| Crystal | Space group | Theory | Remark | Heat of formation [eV/atom] |
|---|---|---|---|---|
| Hf3SnSe7Te | P3m1 | PET-MAD-S 1.6 (machine-learned potential) | doubtful: it includes the strain energy of another functional's geometry | -1.21 |
| In5C3As | P6_3mc | PBEsol | - | 0.80 |
| Ba3N | Cmme | PBEsol | - | -0.28 |
| CoCu | P-3m1 | PET-OMat-S (machine-learned potential) | - | 0.05 |
| Mo2Ru | P-3m1 | r2SCAN | - | 0.19 |
| IrCo | Pm-3m | PET-OMat-S (machine-learned potential) | not the ground state | 0.24 |
| CrVF6 | R-3 | PBEsol | - | -2.73 |
| Zn4NiAgGa2 | P4/mmm | SevenNet-l3i5 (machine-learned potential) | - | -0.04 |
| KCa2BiO5 | Immm | HSE06 | - | -1.93 |
| Mg2Be2S3Te | Pmmm | TM | - | -0.74 |
| Na2TlAsO4 | I-42m | PBEsol | - | -1.51 |
| In5C3P | P6_3mc | SevenNet-0 (machine-learned potential) | - | 0.74 |